DFT results

Compound, Symmetry, Method, Result
MnFeN2, I-42d, DFT (r2SCAN), plasma energy 1.87 eV; √⟨v_F²⟩ 1.97 ×10⁵ m/s; bulk resistivity × electron mean free path 29.3 ×10⁻¹⁶ Ω m²; minimum unscreened plasma frequency 1.83 eV; largest intraband plasma frequency 1.95 eV; ρ × λ (best axis) 27.2 ×10⁻¹⁶ Ω m²
CrV2Te4, Cm, DFT (r2SCAN), plasma energy 1.54 eV; √⟨v_F²⟩ 2.59 ×10⁵ m/s; bulk resistivity × electron mean free path 60.3 ×10⁻¹⁶ Ω m²; minimum unscreened plasma frequency 1.05 eV; largest intraband plasma frequency 1.98 eV; ρ × λ (best axis) 31.4 ×10⁻¹⁶ Ω m²
La8CoIr2, C2/m, DFT (r2SCAN), plasma energy 2.01 eV; √⟨v_F²⟩ 2.60 ×10⁵ m/s; bulk resistivity × electron mean free path 33.6 ×10⁻¹⁶ Ω m²; minimum unscreened plasma frequency 1.85 eV; largest intraband plasma frequency 2.09 eV; ρ × λ (best axis) 30.9 ×10⁻¹⁶ Ω m²
RhGe2Te2Se2, C2/m, r²SCAN+rVV10, plasma energy 2.73 eV; √⟨v_F²⟩ 4.72 ×10⁵ m/s; bulk resistivity × electron mean free path 32.4 ×10⁻¹⁶ Ω m²; minimum unscreened plasma frequency 2.29 eV; largest intraband plasma frequency 3.32 eV; ρ × λ (best axis) 21.8 ×10⁻¹⁶ Ω m²
TaPt2Cu, Pmmn, DFT (r2SCAN), plasma energy 4.27 eV; √⟨v_F²⟩ 5.39 ×10⁵ m/s; bulk resistivity × electron mean free path 15.2 ×10⁻¹⁶ Ω m²; minimum unscreened plasma frequency 3.98 eV; largest intraband plasma frequency 4.61 eV; ρ × λ (best axis) 12.9 ×10⁻¹⁶ Ω m²
Y2Pd5Ga, I4mm, DFT (r2SCAN), plasma energy 3.32 eV; √⟨v_F²⟩ 5.17 ×10⁵ m/s; bulk resistivity × electron mean free path 24.6 ×10⁻¹⁶ Ω m²; minimum unscreened plasma frequency 2.97 eV; largest intraband plasma frequency 3.48 eV; ρ × λ (best axis) 22.4 ×10⁻¹⁶ Ω m²
Sc2MnZn3, P6_3/mmc, DFT (r2SCAN), plasma energy 3.97 eV; √⟨v_F²⟩ 3.85 ×10⁵ m/s; bulk resistivity × electron mean free path 12.9 ×10⁻¹⁶ Ω m²; minimum unscreened plasma frequency 3.09 eV; largest intraband plasma frequency 4.34 eV; ρ × λ (best axis) 10.9 ×10⁻¹⁶ Ω m²
Ba2Sr5Bi3P2, I4/mmm, r²SCAN+rVV10, plasma energy 1.57 eV; √⟨v_F²⟩ 3.31 ×10⁵ m/s; bulk resistivity × electron mean free path 70.6 ×10⁻¹⁶ Ω m²; minimum unscreened plasma frequency 0.94 eV; largest intraband plasma frequency 1.81 eV; ρ × λ (best axis) 54.5 ×10⁻¹⁶ Ω m²
Sc8PdAu2, C2/m, DFT (r2SCAN), plasma energy 1.07 eV; √⟨v_F²⟩ 1.53 ×10⁵ m/s; bulk resistivity × electron mean free path 71.8 ×10⁻¹⁶ Ω m²; minimum unscreened plasma frequency 0.84 eV; largest intraband plasma frequency 1.17 eV; ρ × λ (best axis) 62.1 ×10⁻¹⁶ Ω m²
Nb4VRu, P4/mmm, DFT (r2SCAN), plasma energy 5.59 eV; √⟨v_F²⟩ 4.83 ×10⁵ m/s; bulk resistivity × electron mean free path 8.34 ×10⁻¹⁶ Ω m²; minimum unscreened plasma frequency 4.26 eV; largest intraband plasma frequency 6.15 eV; ρ × λ (best axis) 6.76 ×10⁻¹⁶ Ω m²
CuFeCrS4, P4_122, DFT (r2SCAN), plasma energy 0.33 eV; √⟨v_F²⟩ 1.00 ×10⁵ m/s; bulk resistivity × electron mean free path 505 ×10⁻¹⁶ Ω m²; minimum unscreened plasma frequency 0.33 eV; largest intraband plasma frequency 0.34 eV; ρ × λ (best axis) 482 ×10⁻¹⁶ Ω m²
In8SnBi2, Immm, DFT (r2SCAN), plasma energy 5.51 eV; √⟨v_F²⟩ 9.09 ×10⁵ m/s; bulk resistivity × electron mean free path 15.5 ×10⁻¹⁶ Ω m²; minimum unscreened plasma frequency 4.99 eV; largest intraband plasma frequency 5.95 eV; ρ × λ (best axis) 13.2 ×10⁻¹⁶ Ω m²
La4Pt2Au3, P-3m1, DFT (r2SCAN), plasma energy 3.52 eV; √⟨v_F²⟩ 4.29 ×10⁵ m/s; bulk resistivity × electron mean free path 18.4 ×10⁻¹⁶ Ω m²; minimum unscreened plasma frequency 2.70 eV; largest intraband plasma frequency 3.86 eV; ρ × λ (best axis) 15.4 ×10⁻¹⁶ Ω m²
Ba3Sr7, Amm2, DFT (r2SCAN), plasma energy 1.07 eV; √⟨v_F²⟩ 2.16 ×10⁵ m/s; bulk resistivity × electron mean free path 112 ×10⁻¹⁶ Ω m²; minimum unscreened plasma frequency 0.82 eV; largest intraband plasma frequency 1.39 eV; ρ × λ (best axis) 70.0 ×10⁻¹⁶ Ω m²
LuZn12, I4/mmm, DFT (r2SCAN), plasma energy 5.95 eV; √⟨v_F²⟩ 10.8 ×10⁵ m/s; bulk resistivity × electron mean free path 15.6 ×10⁻¹⁶ Ω m²; minimum unscreened plasma frequency 5.24 eV; largest intraband plasma frequency 7.16 eV; ρ × λ (best axis) 11.1 ×10⁻¹⁶ Ω m²
Hf5Ti5Si6, Amm2, DFT (r2SCAN), plasma energy 2.64 eV; √⟨v_F²⟩ 3.35 ×10⁵ m/s; bulk resistivity × electron mean free path 24.4 ×10⁻¹⁶ Ω m²; minimum unscreened plasma frequency 2.39 eV; largest intraband plasma frequency 3.07 eV; ρ × λ (best axis) 17.8 ×10⁻¹⁶ Ω m²
YNiRhGe2, I-4m2, DFT (r2SCAN), plasma energy 3.84 eV; √⟨v_F²⟩ 4.71 ×10⁵ m/s; bulk resistivity × electron mean free path 17.7 ×10⁻¹⁶ Ω m²; minimum unscreened plasma frequency 3.26 eV; largest intraband plasma frequency 4.80 eV; ρ × λ (best axis) 13.2 ×10⁻¹⁶ Ω m²
BaPd3Ag9, C2/m, DFT (r2SCAN), plasma energy 4.60 eV; √⟨v_F²⟩ 7.14 ×10⁵ m/s; bulk resistivity × electron mean free path 17.6 ×10⁻¹⁶ Ω m²; minimum unscreened plasma frequency 4.47 eV; largest intraband plasma frequency 4.84 eV; ρ × λ (best axis) 15.7 ×10⁻¹⁶ Ω m²
La6NiRuIn2, R-3, DFT (r2SCAN), plasma energy 2.88 eV; √⟨v_F²⟩ 3.51 ×10⁵ m/s; bulk resistivity × electron mean free path 22.1 ×10⁻¹⁶ Ω m²; minimum unscreened plasma frequency 2.87 eV; largest intraband plasma frequency 2.89 eV; ρ × λ (best axis) 21.7 ×10⁻¹⁶ Ω m²
CaPt2Al3, C2/m, DFT (r2SCAN), plasma energy 3.93 eV; √⟨v_F²⟩ 5.30 ×10⁵ m/s; bulk resistivity × electron mean free path 18.4 ×10⁻¹⁶ Ω m²; minimum unscreened plasma frequency 2.99 eV; largest intraband plasma frequency 4.98 eV; ρ × λ (best axis) 12.2 ×10⁻¹⁶ Ω m²
L12-ordered Mn3Ir, -, DFT (r2SCAN), plasma energy 4.24 eV; √⟨v_F²⟩ 5.07 ×10⁵ m/s; bulk resistivity × electron mean free path 14.3 ×10⁻¹⁶ Ω m²; degree of spin polarization of the current -28 %
Na11Zn2O8, Pmm2, DFT (r2SCAN), plasma energy 0.40 eV; √⟨v_F²⟩ 0.54 ×10⁵ m/s; bulk resistivity × electron mean free path 187 ×10⁻¹⁶ Ω m²; minimum unscreened plasma frequency 0.27 eV; largest intraband plasma frequency 0.46 eV; ρ × λ (best axis) 143 ×10⁻¹⁶ Ω m²
MgAg6Zn, P4/mmm, DFT (r2SCAN), plasma energy 7.97 eV; √⟨v_F²⟩ 12.4 ×10⁵ m/s; bulk resistivity × electron mean free path 9.96 ×10⁻¹⁶ Ω m²; minimum unscreened plasma frequency 7.94 eV; largest intraband plasma frequency 8.04 eV; ρ × λ (best axis) 9.87 ×10⁻¹⁶ Ω m²
YNi4ZnAl2, R-3m, DFT (r2SCAN), plasma energy 4.70 eV; √⟨v_F²⟩ 4.80 ×10⁵ m/s; bulk resistivity × electron mean free path 11.6 ×10⁻¹⁶ Ω m²; minimum unscreened plasma frequency 3.69 eV; largest intraband plasma frequency 5.13 eV; ρ × λ (best axis) 9.47 ×10⁻¹⁶ Ω m²